Relaxed structures from a DFT study of these cases:
- an O vacancy with added H near the interface of amorphous Hf0.5Zr0.5O2 on amorphous SiO2
- an O vacancy near the interface of amorphous Hf0.5Zr0.5O2 on amorphous SiO2

They can include metastable forms and reference structures, such as a clean host or a free molecule. Learned potentials proposed many of the starting structures, and made any amorphous part.

A periodic cell (HHf20O149Si35Zr20, charge +3), relaxed in r2SCAN:
225
Lattice="11 0 0 0 11 0 0 0 24.4819" pbc="T T T"
O 6.984 3.439 0.055
Hf 8.066 7.435 0.12
Si 8.143 2.304 0.194
Zr 3.313 10.671 0.231
O 1.388 3.311 0.476
O 0.981 8.632 0.508
Hf 4.303 7.499 0.883
O 7.462 1.091 1.096
O 9.362 2.944 1.097
Zr 10.833 4.52 1.148
O 6.181 8.039 1.173
Hf 10.836 10.246 1.196
O 1.656 0.269 1.347
O 8.979 9.089 1.306
Zr 7.024 10.005 1.43
O 4.086 0.877 1.864
Zr 2.463 2.126 1.942
O 8.66 6.435 1.888
O 3.492 9.252 1.869
O 0.678 5.876 2.326
O 9.937 0.496 2.412
O 3.418 6.666 2.477
O 4.168 3.366 2.618
Hf 5.699 1.959 2.874
O 0.458 2.249 2.865
O 0.17 8.988 2.861
O 7.337 3.147 2.97
O 5.796 10.807 3.005
Hf 9.173 2.094 3.173
Hf 1.619 7.601 3.222
O 7.471 9.087 3.225
O 1.309 3.4 3.342
O 9.758 4.267 3.252
Hf 7.874 5.15 3.326
Zr 9.274 8.208 3.261
Zr 3.663 10.444 3.534
O 5.966 5.607 3.722
Zr 4.035 5.14 3.774
O 2.545 1.096 3.911
O 8.056 0.715 4.3
Zr 0.243 5.105 4.465
O 8.326 6.727 4.546
O 10.899 7.17 4.459
O 2.705 8.751 4.499
O 2.152 5.944 4.61
O 5.351 1.761 4.752
Zr 6.669 10.043 4.858
Hf 1.18 1.987 5.112
O 10.023 2.355 5.137
O 9.158 9.179 5.21
O 4.657 10.167 5.243
O 3.747 3.84 5.352
O 7.641 4.45 5.509
O 6.096 8.136 5.506
O 0.289 0.182 5.601
O 4.435 6.235 5.674
O 1.195 3.909 5.844
Zr 6.517 6.21 5.903
Zr 9.174 0.348 5.991
O 10.121 5.407 6.155
Zr 9.718 7.459 6.237
Hf 4.093 8.373 6.196
Hf 4.418 2.235 6.461
O 2.383 1.621 6.702
Zr 9.091 3.631 6.679
Hf 2.7 5.149 6.658
O 7.274 10.661 6.688
O 8.388 1.823 7.154
O 8.043 6.878 7.234
O 0.412 8.073 7.208
Zr 0.855 10.118 7.185
O 2.79 9.709 7.385
O 3.076 7.027 7.459
O 4.856 0.559 7.581
O 5.905 2.909 7.663
O 9.805 10.317 7.718
O 3.397 3.683 7.988
O 5.066 8.7 7.956
O 10.967 3.066 8.083
O 1.2 5.513 8.117
O 5.811 5.77 8.138
Zr 6.756 0.977 8.253
O 8.763 4.274 8.562
O 0.866 0.433 8.699
Zr 1.779 2.239 8.654
Hf 1.66 7.415 8.836
Hf 4.016 10.328 9.018
Hf 7.734 6.03 9.067
Hf 5.069 4.002 9.345
Zr 10.782 4.638 9.377
Hf 4.886 7.362 9.445
O 3.309 1.251 9.574
O 6.057 10.435 9.643
O 8.391 1.148 9.684
O 9.633 6.427 9.725
O 3.165 8.483 9.71
O 0.424 8.932 9.698
Zr 10.031 10.831 9.734
O 3.785 5.762 9.975
O 6.912 7.577 9.961
O 5.918 2.202 10.131
O 6.824 4.629 10.302
O 1.34 3.541 10.379
O 1.095 6.319 10.585
Hf 7.9 2.9 10.69
O 9.027 9.264 10.744
O 9.777 3.675 11.01
Zr 10.484 7.792 11.008
O 10.847 0.931 11.094
O 3.936 3.617 11.083
Zr 6.997 9.396 11.116
O 3.864 10.552 11.326
O 5.074 8.286 11.372
Hf 4.141 1.644 11.493
Hf 2.566 5.066 11.541
Hf 0.225 2.6 12.015
O 7.367 10.959 12.215
Si 4.149 9.278 12.282
O 2.32 1.854 12.424
H 9.036 6.619 12.38
O 7.775 2.49 12.56
O 0.254 7.905 12.775
O 5.379 1.537 12.992
O 0.998 4.345 13.047
O 3.464 5.901 13.065
O 7.32 8.199 13.114
O 2.931 8.674 13.144
Si 6.954 1.211 13.154
O 5.261 9.737 13.411
Si 8.426 7.118 13.654
Si 1.818 1.395 13.943
O 0.275 1.846 13.852
O 1.976 10.827 14.107
Si 6.144 8.668 14.24
O 9.627 4.17 14.318
O 7.722 5.897 14.402
Si 4.306 6.031 14.437
O 5.337 7.307 14.44
Si 0.083 7.629 14.358
Si 0.227 4.559 14.516
Si 2.369 9.345 14.53
O 9.486 7.866 14.605
O 7.401 0.906 14.663
O 5.067 4.612 14.658
O 0.422 6.133 14.78
O 2.758 2.164 14.978
O 1.059 8.629 15.13
Si 8.41 4.699 15.287
O 7.008 9.375 15.398
O 3.499 9.335 15.684
O 7.2 3.758 15.822
O 3.446 6.297 15.797
O 0.69 3.841 15.87
Si 7.605 10.858 15.854
Si 5.582 3.908 16.039
O 4.909 2.465 16.347
O 9.141 10.919 16.372
Si 3.364 2.007 16.474
O 9.183 5.296 16.565
O 3.074 0.517 16.994
O 0.265 1.434 16.952
O 6.711 0.294 17.11
Si 0.864 2.947 17.202
Si 3.361 9.955 17.185
O 5.07 4.855 17.269
Si 4.187 6.228 17.251
O 2.465 2.929 17.458
O 5.282 7.408 17.461
Si 9.972 0.655 17.564
O 2.312 9.066 18.034
O 4.696 9.878 18.028
Si 8.895 5.677 18.106
O 7.575 6.545 18.179
Si 6.154 10.411 18.321
O 9.13 1.799 18.386
O 3.087 6.487 18.408
O 0.117 3.513 18.528
Si 6.432 7.555 18.595
O 7.027 9.068 18.593
O 10.133 6.539 18.65
O 10.345 10.539 18.681
O 8.663 4.335 18.972
Si 2.556 7.867 19.11
Si 9.683 3.108 19.183
O 6.079 0.35 19.606
O 1.188 7.555 19.848
Si 10.645 7.207 20.012
O 5.893 7.147 20.075
Si 9.919 10.182 20.201
O 3.589 8.369 20.274
O 9.864 8.58 20.384
O 8.482 10.785 20.616
Si 7.089 0.563 20.816
O 9.781 2.861 20.802
O 7.295 2.141 21
Si 4.718 7.564 21.102
O 10.443 6.148 21.243
O 0.02 10.859 21.196
Si 8.502 2.849 21.794
O 3.99 6.275 21.76
O 6.342 0.017 22.137
O 7.986 4.312 22.25
O 5.404 8.51 22.258
Si 0.515 0.282 22.652
O 1.111 1.81 22.667
O 5.324 4.252 22.711
O 1.132 7.399 22.694
O 2.721 4.046 22.763
Si 10.721 6.541 22.782
Si 3.968 5.118 22.892
Si 6.118 9.729 23.032
O 1.803 10.216 23.021
O 8.734 2.006 23.19
Si 6.784 4.526 23.322
O 9.56 7.463 23.378
Si 2.101 2.767 23.524
Si 1.706 8.594 23.57
O 7.465 9.274 23.806
O 10.804 5.299 23.852
O 6.928 6.008 23.91
O 3.3 8.556 23.905
O 10.505 10.984 23.852
O 3.178 1.773 24.242
O 3.962 5.842 24.341
O 5.31 10.302 24.372

A periodic cell (HHf20O149Si35Zr20, charge -1), relaxed in r2SCAN:
225
Lattice="11 0 0 0 11 0 0 0 24.4819" pbc="T T T"
O 7.064 3.675 0.048
Si 8.023 2.363 0.193
Hf 8.085 7.339 0.151
Zr 3.3 10.752 0.254
O 1.266 3.256 0.531
O 0.81 8.644 0.468
O 7.08 1.235 0.939
Hf 4.352 7.583 0.914
O 9.35 2.761 1.066
Zr 10.638 4.641 1.137
O 1.565 0.292 1.238
O 6.274 7.963 1.213
Hf 10.795 10.261 1.227
O 9.081 8.731 1.339
O 8.735 5.763 1.377
Zr 7.312 10.066 1.484
O 3.984 0.868 1.884
O 3.411 9.241 1.906
O 9.144 0.13 2.058
Zr 2.264 2.141 2.096
O 0.683 5.914 2.238
O 4.252 3.328 2.483
O 3.45 6.682 2.466
Hf 5.723 1.937 2.727
O 7.414 3.048 2.925
O 5.851 10.805 2.943
O 0.273 1.696 3.018
O 0.354 9.247 2.967
Hf 9.291 1.951 3.111
O 9.838 4.162 3.213
Hf 7.92 5.034 3.153
Hf 1.692 7.658 3.223
O 7.553 9.139 3.283
O 1.79 3.641 3.433
O 5.958 5.494 3.527
Zr 9.472 8.522 3.555
Zr 3.724 10.458 3.55
Zr 3.963 5.015 3.654
O 2.58 1.044 3.973
Zr 0.414 5.087 4.327
O 8.346 6.698 4.331
O 8.159 0.717 4.362
O 0.027 7.17 4.38
O 2.79 8.762 4.539
O 5.401 1.727 4.673
O 2.264 6.02 4.664
Zr 6.738 10.15 4.863
Hf 1.127 2.068 4.987
O 9.991 2.385 5.215
O 4.709 10.216 5.272
O 3.925 3.909 5.397
O 7.612 4.407 5.358
O 9.1 9.333 5.44
O 6.182 8.234 5.48
O 0.288 0.233 5.622
O 4.536 6.328 5.614
Zr 6.591 6.262 5.582
O 1.294 3.901 5.877
O 10.172 5.298 6.013
Zr 9.195 0.448 6.108
Zr 9.752 7.372 6.094
Hf 4.191 8.388 6.172
Hf 4.47 2.206 6.369
Zr 9.027 3.712 6.554
Hf 2.769 5.191 6.599
O 2.44 1.635 6.65
O 7.258 10.76 6.757
O 7.986 6.703 7.106
O 0.444 8.147 7.16
Zr 0.885 10.168 7.159
O 8.388 1.915 7.267
O 2.81 9.693 7.397
O 3.2 7.026 7.512
O 4.86 0.591 7.608
O 5.896 2.924 7.669
O 9.87 10.433 7.811
O 3.412 3.735 8.018
O 5.106 8.763 7.976
O 1.203 5.58 8.065
O 0.037 3.043 8.178
Zr 6.769 1.028 8.283
O 5.739 5.762 8.287
Zr 1.86 2.272 8.535
O 8.847 4.335 8.511
Hf 1.677 7.477 8.745
O 0.994 0.422 8.752
Hf 7.724 6.016 8.977
Hf 4 10.361 9.001
Hf 5.077 4.028 9.337
Zr 10.821 4.68 9.326
Hf 4.893 7.388 9.415
O 3.355 1.313 9.604
O 3.173 8.515 9.728
O 0.44 8.955 9.725
O 6.057 10.47 9.677
O 8.417 1.12 9.767
O 9.592 6.435 9.779
Zr 10.133 10.842 9.774
O 6.938 7.604 9.921
O 3.788 5.807 10.044
O 5.944 2.221 10.176
O 6.899 4.604 10.289
O 1.392 3.622 10.42
O 1.109 6.358 10.527
Hf 7.949 2.892 10.705
O 9.076 9.286 10.788
O 9.805 3.704 11.017
Zr 10.501 7.768 10.975
Zr 7.036 9.404 11.04
O 3.977 3.665 11.14
O 10.893 0.951 11.178
O 5.107 8.322 11.395
O 3.874 10.594 11.354
Hf 4.189 1.686 11.473
Hf 2.586 5.117 11.507
Hf 0.281 2.667 11.969
Si 4.152 9.306 12.274
O 7.315 10.879 12.315
O 2.363 1.884 12.442
H 8.967 6.596 12.354
O 7.805 2.439 12.578
O 0.254 7.733 12.778
O 5.385 1.552 13.034
O 0.986 4.39 13.101
O 3.452 5.924 13.117
O 7.277 8.188 13.133
O 2.878 8.71 13.084
Si 6.948 1.19 13.177
O 5.174 9.731 13.503
Si 8.381 7.095 13.624
Si 1.815 1.428 13.924
O 0.296 1.935 13.857
O 1.896 10.851 14.116
Si 6.121 8.676 14.252
O 9.611 4.15 14.369
O 7.691 5.869 14.394
Si 0.052 7.56 14.356
Si 4.295 6.036 14.471
O 5.336 7.304 14.523
Si 2.3 9.355 14.466
Si 0.217 4.533 14.554
O 9.453 7.826 14.582
O 7.376 0.931 14.719
O 5.053 4.609 14.703
O 0.382 6.103 14.906
O 2.763 2.143 15.003
O 1.003 8.624 15.081
Si 8.39 4.701 15.298
O 6.994 9.39 15.418
O 3.417 9.321 15.635
O 0.672 3.821 15.927
O 7.191 3.757 15.863
O 3.445 6.275 15.852
Si 7.627 10.855 15.869
Si 5.573 3.885 16.063
O 9.188 10.903 16.334
O 4.919 2.43 16.369
Si 3.369 1.98 16.485
O 9.147 5.334 16.568
O 3.08 0.496 17.023
O 0.299 1.397 16.978
Si 3.37 9.926 17.133
O 6.844 0.272 17.213
Si 0.878 2.914 17.236
O 5.046 4.799 17.316
Si 4.178 6.181 17.302
O 2.483 2.905 17.482
O 5.284 7.338 17.547
Si 9.979 0.636 17.556
O 4.776 9.828 17.835
O 2.373 9.047 18.045
Si 8.918 5.681 18.119
O 9.135 1.801 18.34
O 7.58 6.507 18.266
Si 6.174 10.352 18.337
O 3.071 6.449 18.452
O 0.148 3.452 18.585
O 10.162 6.561 18.618
Si 6.424 7.495 18.688
O 7.018 9.004 18.659
O 10.319 10.533 18.691
O 8.708 4.325 18.959
Si 2.59 7.859 19.138
Si 9.685 3.074 19.198
O 5.965 0.225 19.656
O 1.193 7.611 19.832
Si 10.658 7.221 20
O 5.894 7.082 20.16
Si 9.881 10.186 20.22
O 3.643 8.352 20.278
O 9.852 8.58 20.363
O 8.411 10.75 20.572
Si 7.01 0.501 20.841
O 9.697 2.803 20.802
O 7.213 2.089 20.915
O 10.477 6.134 21.184
Si 4.722 7.539 21.189
O 10.946 10.897 21.211
Si 8.377 2.83 21.759
O 3.94 6.268 21.803
O 7.858 4.312 22.107
O 6.323 10.986 22.193
O 5.41 8.508 22.303
O 1.076 7.473 22.645
Si 0.459 0.307 22.687
O 1.033 1.841 22.681
O 5.246 4.224 22.745
Si 10.702 6.546 22.746
O 2.642 4.084 22.858
Si 3.912 5.124 22.975
O 1.74 10.239 23.005
Si 6.134 9.704 23.134
O 8.557 2.019 23.16
Si 6.73 4.632 23.246
O 9.473 7.418 23.254
Si 2.018 2.775 23.603
O 6.809 6.171 23.623
Si 1.635 8.633 23.588
O 10.857 5.292 23.753
O 3.215 8.575 23.944
O 7.518 9.303 23.86
O 10.428 10.988 23.855
O 3.159 1.762 24.158
O 3.969 5.9 24.383
O 5.268 10.197 24.429

A periodic cell (HHf20O149Si35Zr20, net moment 1 μB), relaxed in r2SCAN:
225
Lattice="11 0 0 0 11 0 0 0 24.4819" pbc="T T T"
O 7.071 3.742 0.068
Hf 8.022 7.372 0.132
Si 8.004 2.409 0.198
Zr 3.297 10.774 0.25
O 0.768 8.718 0.473
O 1.213 3.301 0.553
O 7.024 1.3 0.93
Hf 4.309 7.597 0.927
O 9.314 2.822 1.096
Zr 10.621 4.663 1.167
O 6.226 7.991 1.198
O 1.583 0.287 1.275
O 9.058 8.774 1.345
Hf 10.791 10.337 1.278
O 8.688 5.926 1.542
Zr 7.275 10.13 1.463
O 3.983 0.889 1.895
O 3.398 9.27 1.92
O 9.063 0.187 1.979
Zr 2.237 2.14 2.093
O 0.649 5.927 2.302
O 4.208 3.368 2.51
O 3.422 6.709 2.503
Hf 5.68 1.962 2.734
O 5.86 10.818 2.944
O 0.222 1.583 2.999
O 7.39 3.031 2.998
O 0.222 9.135 2.95
Hf 9.271 1.932 3.122
O 9.815 4.166 3.236
Hf 7.879 5.007 3.244
Hf 1.665 7.671 3.283
O 7.532 9.107 3.254
O 1.668 3.585 3.444
Zr 9.344 8.262 3.361
Zr 3.729 10.477 3.55
Zr 3.943 5.042 3.694
O 5.946 5.484 3.673
O 2.556 1.038 3.961
O 8.203 0.62 4.361
Zr 0.372 5.034 4.381
O 8.353 6.666 4.364
O 10.935 7.158 4.437
O 2.74 8.788 4.554
O 5.341 1.716 4.663
O 2.182 6.03 4.663
Zr 6.728 10.076 4.862
Hf 1.129 2.016 5.021
O 10.011 2.371 5.21
O 9.222 9.126 5.268
O 4.725 10.167 5.253
O 3.875 3.911 5.39
O 7.65 4.425 5.463
O 6.167 8.151 5.497
O 4.449 6.316 5.645
O 0.308 0.191 5.693
Zr 6.506 6.194 5.763
O 1.259 3.902 5.878
Zr 9.223 0.381 6.097
O 10.172 5.354 6.075
Zr 9.8 7.368 6.239
Hf 4.142 8.381 6.201
Hf 4.457 2.217 6.389
O 2.442 1.664 6.644
Zr 9.091 3.657 6.643
Hf 2.745 5.188 6.655
O 7.301 10.673 6.718
O 8.056 6.792 7.131
O 8.397 1.854 7.207
O 0.457 8.029 7.182
Zr 0.856 10.088 7.254
O 2.813 9.717 7.383
O 4.879 0.573 7.574
O 5.921 2.907 7.646
O 3.174 7.026 7.558
O 9.805 10.3 7.772
O 3.431 3.723 7.998
O 5.106 8.748 7.955
O 0.002 3.086 8.107
O 1.217 5.537 8.091
O 5.815 5.763 8.125
Zr 6.775 0.997 8.269
Zr 1.825 2.272 8.553
O 8.795 4.267 8.57
O 0.895 0.492 8.695
Hf 1.671 7.432 8.884
Hf 7.76 6.036 9.001
Hf 4.02 10.347 8.996
Hf 5.103 4.011 9.32
Zr 10.825 4.668 9.364
Hf 4.892 7.359 9.393
O 3.331 1.266 9.57
O 9.686 6.489 9.561
O 0.477 9.023 9.578
O 8.413 1.151 9.713
O 3.191 8.504 9.733
O 6.052 10.47 9.657
Zr 10.098 10.768 9.788
O 6.912 7.572 9.91
O 3.841 5.757 10.015
O 5.95 2.213 10.126
O 6.868 4.637 10.276
O 1.388 3.536 10.387
O 1.152 6.255 10.581
Hf 7.958 2.909 10.659
O 8.963 9.248 10.671
O 9.821 3.693 11.025
Zr 10.503 7.807 10.974
O 3.985 3.614 11.094
Zr 7.006 9.394 11.068
O 10.849 0.886 11.191
O 3.889 10.555 11.337
O 5.094 8.263 11.369
Hf 4.191 1.644 11.454
Hf 2.604 5.054 11.526
Hf 0.276 2.599 11.97
H 9.095 6.55 12.329
Si 4.171 9.264 12.261
O 7.396 10.897 12.275
O 2.373 1.841 12.426
O 7.811 2.46 12.535
O 0.317 7.902 12.753
O 5.414 1.521 12.983
Si 6.988 1.192 13.141
O 1.036 4.33 13.069
O 3.486 5.9 13.093
O 7.332 8.158 13.091
O 2.934 8.682 13.12
O 5.259 9.703 13.429
Si 8.46 7.08 13.576
Si 1.844 1.403 13.927
O 0.319 1.895 13.857
O 1.945 10.83 14.124
Si 6.182 8.648 14.218
O 7.749 5.861 14.342
Si 0.106 7.6 14.312
O 9.654 4.134 14.36
Si 0.257 4.53 14.518
Si 4.331 6.028 14.45
O 5.378 7.291 14.489
Si 2.353 9.34 14.495
O 9.503 7.827 14.551
O 7.407 0.932 14.684
O 5.085 4.602 14.685
O 0.431 6.111 14.782
O 2.791 2.142 14.988
O 1.063 8.602 15.118
Si 8.429 4.706 15.276
O 7.043 9.38 15.376
O 3.482 9.328 15.653
O 7.226 3.769 15.848
O 3.479 6.285 15.826
Si 7.641 10.856 15.841
O 0.712 3.852 15.909
Si 5.606 3.893 16.053
O 9.189 10.915 16.346
O 4.942 2.443 16.363
Si 3.392 1.989 16.477
O 9.169 5.364 16.547
O 3.103 0.505 17.017
O 0.3 1.423 16.96
O 6.806 0.265 17.154
Si 0.895 2.935 17.219
Si 3.384 9.935 17.151
O 5.08 4.818 17.298
Si 4.207 6.198 17.28
O 2.499 2.913 17.469
O 5.309 7.358 17.529
Si 9.993 0.654 17.555
O 4.759 9.83 17.913
O 2.361 9.054 18.038
Si 8.929 5.696 18.102
O 7.596 6.525 18.269
Si 6.183 10.369 18.322
O 9.144 1.809 18.351
O 3.097 6.465 18.429
O 0.158 3.47 18.568
O 10.173 6.564 18.625
O 7.041 9.029 18.642
Si 6.442 7.52 18.676
O 10.351 10.56 18.697
O 8.713 4.336 18.935
Si 2.595 7.862 19.124
Si 9.697 3.094 19.188
O 6.008 0.271 19.625
O 1.213 7.58 19.84
Si 10.669 7.227 20.002
O 5.903 7.123 20.155
Si 9.901 10.206 20.218
O 3.634 8.363 20.276
O 9.886 8.6 20.364
O 8.432 10.763 20.579
Si 7.034 0.523 20.824
O 9.706 2.845 20.803
O 7.229 2.109 20.924
O 10.46 6.161 21.209
Si 4.721 7.561 21.178
O 10.945 10.92 21.235
Si 8.386 2.863 21.756
O 3.95 6.287 21.81
O 7.842 4.339 22.104
O 6.326 0.002 22.169
O 5.39 8.528 22.314
Si 0.449 0.345 22.704
O 1.017 1.882 22.698
O 1.046 7.506 22.679
O 5.223 4.232 22.768
Si 10.661 6.598 22.762
O 2.613 4.124 22.882
Si 3.897 5.15 22.982
O 1.742 10.286 23.024
Si 6.116 9.736 23.117
O 8.559 2.07 23.175
Si 6.712 4.651 23.236
O 9.428 7.473 23.26
Si 1.983 2.821 23.625
O 6.79 6.192 23.612
Si 1.604 8.681 23.604
O 10.776 5.362 23.813
O 10.439 0.037 23.896
O 7.492 9.338 23.875
O 3.186 8.608 23.968
O 3.107 1.818 24.233
O 3.948 5.92 24.396
O 5.261 10.256 24.415

A periodic cell (HHf20O149Si35Zr20, charge -1), relaxed in r2SCAN:
225
Lattice="11 0 0 0 11 0 0 0 24.4819" pbc="T T T"
O 7.061 3.67 0.09
Si 8.04 2.358 0.197
Hf 8.042 7.348 0.167
Zr 3.278 10.716 0.284
O 0.772 8.615 0.476
O 1.207 3.277 0.568
O 7.077 1.217 0.902
Hf 4.327 7.563 0.974
O 9.348 2.784 1.092
Zr 10.621 4.668 1.17
O 1.545 0.224 1.332
O 6.25 7.985 1.282
Hf 10.787 10.207 1.277
O 8.711 5.747 1.356
O 9.061 8.681 1.463
Zr 7.331 10.088 1.54
O 3.967 0.836 1.902
O 3.42 9.235 1.932
O 9.141 0.162 2.028
Zr 2.244 2.124 2.103
O 4.204 3.288 2.449
O 0.591 5.952 2.369
O 3.395 6.689 2.526
Hf 5.688 1.908 2.695
O 7.417 2.928 2.934
O 5.873 10.806 2.934
Hf 7.826 4.921 3.05
O 0.256 9.094 3.011
O 0.295 1.7 3.058
Hf 9.33 1.928 3.15
O 9.804 4.164 3.229
O 1.798 3.674 3.436
Hf 1.672 7.625 3.366
O 7.637 9.229 3.398
O 5.883 5.419 3.463
Zr 3.855 4.939 3.639
Zr 9.406 8.291 3.606
Zr 3.704 10.456 3.573
O 2.603 1.073 3.991
O 8.262 6.628 4.085
O 8.297 0.631 4.436
Zr 0.332 5.051 4.436
O 10.961 7.134 4.621
O 2.75 8.798 4.586
O 5.445 1.71 4.66
O 2.204 6.02 4.699
Zr 6.714 10.212 4.913
Hf 1.173 2.079 5.051
O 10.032 2.446 5.237
O 7.563 4.401 5.266
O 4.713 10.232 5.258
O 3.928 3.918 5.383
O 6.176 8.263 5.417
Zr 6.566 6.301 5.454
O 9.311 9.007 5.532
O 0.347 0.243 5.647
O 4.543 6.328 5.679
O 1.294 3.944 5.887
O 10.11 5.312 6.134
Zr 9.303 0.384 6.186
Hf 4.201 8.405 6.247
Hf 4.525 2.227 6.375
Zr 8.893 3.683 6.543
O 2.501 1.683 6.652
Hf 2.813 5.233 6.683
Zr 9.892 7.292 6.664
O 7.391 10.648 6.787
O 7.862 6.64 7.03
Zr 1.064 10.128 7.141
O 3 9.85 7.244
O 8.457 1.845 7.258
O 0.679 8.134 7.278
O 4.966 0.62 7.564
O 6.031 2.913 7.628
O 3.192 7.072 7.592
O 10.023 10.364 7.837
O 3.494 3.738 7.997
O 5.16 8.751 7.987
O 0.077 2.96 8.132
O 1.277 5.517 8.075
Zr 6.855 0.957 8.329
O 8.817 4.298 8.483
O 5.644 5.75 8.515
Zr 1.899 2.264 8.595
O 9.811 6.768 8.738
O 1.226 0.312 8.769
Hf 7.754 6.041 9.048
Hf 4.028 10.452 8.996
Hf 1.681 7.366 9.064
Zr 10.778 4.629 9.219
Hf 5.206 3.893 9.296
Hf 4.824 7.436 9.445
O 3.497 1.419 9.6
O 3.121 8.733 9.64
O 6.047 10.469 9.661
O 8.469 1.042 9.761
Zr 10.294 10.623 9.84
O 6.902 7.616 9.921
O 0.397 8.815 9.911
O 3.28 6.226 10.142
O 6.017 2.153 10.178
O 6.966 4.499 10.25
O 1.433 3.531 10.375
O 0.739 6.087 10.561
Hf 8.023 2.806 10.719
H 8.903 5.949 10.702
O 9.005 9.239 10.725
O 9.867 3.606 10.925
O 4.035 3.805 11.04
Zr 10.146 7.465 11.003
O 10.985 0.888 11.142
Zr 7.028 9.409 11.085
O 5.041 8.389 11.371
O 3.914 10.71 11.414
Hf 4.232 1.775 11.519
Hf 2.483 5.093 11.558
Hf 0.307 2.616 11.944
Si 4.153 9.385 12.304
O 7.28 10.942 12.286
O 2.417 1.99 12.459
O 7.906 2.438 12.614
O 0.287 7.68 12.621
O 5.442 1.679 13.06
O 0.959 4.371 13.084
O 3.389 5.921 13.133
O 7.226 8.264 13.059
O 2.879 8.744 13.067
Si 6.989 1.23 13.205
Si 8.483 7.147 13.264
O 5.171 9.756 13.546
O 0.324 1.892 13.833
Si 1.865 1.48 13.935
O 7.732 5.926 14.116
O 2.06 10.918 14.111
Si 0.003 7.606 14.203
Si 6.145 8.665 14.241
O 9.621 4.186 14.394
O 9.421 7.872 14.446
Si 2.287 9.38 14.445
Si 0.206 4.601 14.545
Si 4.265 6.061 14.467
O 5.325 7.308 14.503
O 7.402 0.913 14.734
O 4.998 4.623 14.688
O 0.397 6.174 14.833
O 0.917 8.715 14.935
O 2.777 2.237 15.013
Si 8.352 4.863 15.166
O 7.001 9.37 15.429
O 3.338 9.272 15.675
O 7.19 3.878 15.776
O 0.679 3.882 15.922
O 3.449 6.319 15.869
Si 7.64 10.823 15.877
Si 5.582 3.935 16.036
O 4.952 2.469 16.37
O 9.199 10.878 16.358
Si 3.4 2.022 16.483
O 9.007 5.586 16.462
O 0.303 1.424 16.945
O 3.117 0.522 16.982
Si 3.348 9.945 17.139
O 6.843 0.261 17.21
Si 0.89 2.942 17.21
O 5.058 4.831 17.306
Si 4.21 6.226 17.301
Si 10.008 0.637 17.546
O 2.492 2.922 17.486
O 5.359 7.344 17.545
O 4.759 9.825 17.843
Si 8.912 5.732 18.052
O 2.353 9.121 18.114
O 9.15 1.779 18.347
Si 6.154 10.368 18.341
O 3.124 6.527 18.468
O 7.638 6.559 18.478
O 0.164 3.45 18.575
O 10.209 6.518 18.593
Si 6.428 7.522 18.746
O 6.996 9.039 18.725
O 10.387 10.557 18.699
O 8.708 4.308 18.779
Si 9.681 3.093 19.144
Si 2.585 7.904 19.171
O 5.955 0.263 19.653
O 1.191 7.587 19.849
Si 10.65 7.208 19.977
O 5.829 7.107 20.194
Si 9.894 10.187 20.201
O 9.845 8.578 20.321
O 3.592 8.388 20.363
O 8.429 10.777 20.537
Si 7.021 0.507 20.825
O 9.659 2.893 20.766
O 7.202 2.096 20.944
O 10.435 6.152 21.196
Si 4.681 7.556 21.24
O 10.93 10.866 21.256
Si 8.367 2.867 21.751
O 3.915 6.278 21.873
O 7.812 4.333 22.134
O 6.368 10.959 22.184
O 5.403 8.498 22.364
O 1.042 7.487 22.647
Si 0.433 0.287 22.727
O 0.992 1.829 22.725
O 5.21 4.215 22.808
Si 10.664 6.57 22.751
O 2.608 4.076 22.903
Si 3.877 5.122 23.029
O 1.735 10.236 23.053
O 8.591 2.066 23.16
Si 6.129 9.716 23.158
Si 6.698 4.625 23.288
O 9.429 7.436 23.276
Si 1.962 2.779 23.646
Si 1.616 8.62 23.61
O 6.762 6.161 23.694
O 10.834 5.339 23.795
O 7.5 9.317 23.932
O 10.421 10.954 23.911
O 3.191 8.547 23.991
O 3.074 1.768 24.263
O 5.234 10.239 24.415
O 3.928 5.876 24.452
